First-principles data

formula; space group; method; remark; highest zone-center phonon [cm⁻¹]
trigonal PoPBr; P3m1; vdW-DF-cx; without LO-TO splitting; 309